First-principles data

* a 4-atom Mg cluster on Si(100)-(2×1), with one H on each dimer atom, lowest form found, unreacted with the surface: r²SCAN+rVV10 (remark: this method missed its lab check; rests on an intact structure that is metastable against reacting with the surface) per-atom energy with the bulk metal as zero 1.20 eV, cohesive energy per atom of the adsorbed cluster, including its bonding to the surface, vs. free atoms (positive = bound) 0.62 eV, ΔE of fission into supported clusters of size 2 and 2 0.65 eV